Compound	Space group	System	Theory	Nearest-neighbour N–Ge distance, charge state -3 [Å]	Displacement of N from the lattice site in charge state -3 [Å]
alpha-GeTe	R3m	N on Te's site	r2SCAN+rVV10	1.90	1.20